As1 Sc1 Se2 V1 (space group P1, No. 1) by r2SCAN+rVV10 => mass density 5.20 g/cc, energy relative to competing phases 71 meV atom⁻¹, cohesive energy E_c 4.80 eV per atom, N(E_F) 0.23 per eV per atom
Ca6 Mn7 Na1 Te14 (space group P-3, No. 147) by r²SCAN => theoretical band gap 0.00 eV
As2 Cd1 Rb1 Ti1 (space group Pbcm, No. 57) by r²SCAN => mass density 5.28 g/cc, energy relative to competing phases 99 meV atom⁻¹, cohesive energy E_c 3.10 eV per atom, N(E_F) 0.26 per eV per atom
LaF3 (space group P-3m1) by r²SCAN => incompressibility 65 GPa; vs lab value: LaF3 (phase not stated): bulk modulus 160.5 GPa (high-pressure phase)
Ge1 Sb2 Se5 (space group P-1, No. 2) by r2SCAN+rVV10 => E_form -0.29 eV per atom
O6 Sn1 Sr2 W1 (space group P21/c, No. 14) by r²SCAN => average volume per atom 14.6 Å^3/atom
WC-type TaAs by r2SCAN+rVV10 => average volume per atom 17.2 Å^3/atom
Mg1 Se3 V2 (space group P63/mmc, No. 194) by HSE => theoretical E_g (direct) 2.87 eV
F6 Hg2 S1 Si1 (space group Fd-3m, No. 227), (311) facet by r²SCAN (remark: perhaps lowered by a distortion) => surface formation energy 0.27 J/m²
Cu2 Fe1 Ga1 O7 Rh2 (space group R3m, No. 160) by r2SCAN+U+rVV10 => E_form -1.22 eV per atom
Au2 O3 S1 Se3 (space group P21/m, No. 11) by HSE06+D3 => theoretical E_g (direct) 1.67 eV, mass density 7.11 g/cc
C1 Re3 (space group P63/mmc, No. 194) by r²SCAN => average volume per atom 12.4 Å^3/atom
O5 Ru1 Sr2 (space group Pnma, No. 62) by r²SCAN (remark: not an altermagnet) => current spin polarization along the optimal direction 0.00 %, maximum altermagnetic splitting ΔE_max 0.00 eV, average altermagnetic spin splitting 0.000 eV
Co6 In1 N3 (space group P4/nmm, No. 129) by r²SCAN => mass density 6.77 g/cc, energy relative to competing phases 83 meV atom⁻¹, cohesive energy E_c 4.45 eV per atom, N(E_F) 0.45 per eV per atom
Al2 Ni1 Rh1 (space group P4/mmm, No. 123), (102) facet, NSP calculation by r²SCAN => vacuum work function 4.92 eV
Fe3 La5 Ni3 O18 (space group Cm, No. 8) by r2SCAN+U fit to orders => Curie–Weiss temperature Θ_CW from exchange parameters fitted to magnetic orderings 781 K
As3 Ba1 Sr5 (space group P-1, No. 2) by r²SCAN => mass density 4.11 g/cc, energy relative to competing phases 12 meV atom⁻¹, cohesive energy E_c 3.30 eV per atom, N(E_F) 0.11 per eV per atom
Na1 O6 V2 Y1 (space group Pmn21, No. 31) by r²SCAN => average volume per atom 10.5 Å^3/atom
H13 Sr2 Th4 (space group Pmmm, No. 47) by derived from the RPA on the volume (on r2SCAN's orbitals) => mass density ρ within the random phase approximation (RPA) 7.47 g/cc
LaRhS3 (space group Pnma) by r2SCAN+rVV10 => average volume per atom 19.3 Å^3/atom
perovskite CaTcO3 by HSE => theoretical band gap 2.59 eV
K3SnTe3 (space group C2/m), (001) surface by r²SCAN => surface formation energy 0.23 J/m²
Cs2 F6 Rb1 Sc1 (space group Fm-3m, No. 225), (111) facet by r²SCAN (remark: perhaps lowered by a distortion) => surface formation energy 0.65 J/m²
Ag3 O4 Pd1 Y1 (space group P4/nmm, No. 129) by r²SCAN => average volume per atom 15.8 Å^3/atom
C3 Lu2 Mn1 Ta1 (space group Cm, No. 8) by r²SCAN => mass density 10.45 g/cc, energy relative to competing phases 76 meV atom⁻¹, cohesive energy E_c 6.61 eV per atom, N(E_F) 0.21 per eV per atom
Ba1 Bi2 Cd1 In1 (space group P63/mmc, No. 194) by r2SCAN+rVV10 => E_form -0.53 eV per atom
Ga2 H4 Mn1 O10 Rb3 (space group P2, No. 3) by DD-r2SCANH with spin-orbit coupling => excess of the smallest direct bandgap over the fundamental bandgap at the DD-r2SCANH level 0.00 eV
Hg5 Pd3 Te1 (space group I-4m2, No. 119) by r2SCAN+rVV10 => incompressibility 88 GPa
Cr1 O6 Y2 (space group P-1, No. 2) by r²SCAN => theoretical E_g (direct) 2.03 eV
Dy1 F6 K3 (space group P21/c, No. 14) by HSE (remark: 4f levels left out) => theoretical E_g (direct) 8.80 eV, theoretical fundamental gap including spin–orbit effects 8.70 eV
La4Ni3O10 (space group I4/mmm) by r²SCAN => shear elastic modulus 94 GPa, Young's modulus of elasticity 241 GPa
Cu1 Mg1 O6 Sn1 V1 (space group P21/c, No. 14) by r2SCAN+U => average volume per atom 11.7 Å^3/atom